Computed values

The reaction Mo(CO)6 → MoC6O6* (in which its C bonds to the surface's O) on unpassivated a-HfO2 slab without adsorbates (1.19 nm² surface unit cell) was studied in r²SCAN+rVV10 (remark: one patch of a glass that a learned potential made), where its dTS(C–O) of the bond formed in the reaction equals 1.97 Å and its lower bound on the saddle-point imaginary frequency equals 216 1/cm.